{"compound": "wurtzite silicon carbide(10-10) surface", "system": "8.0 Å film, hydrogen-capped", "method": "PBE0@PBE", "E_vac − E_VBM [eV]": 5.96}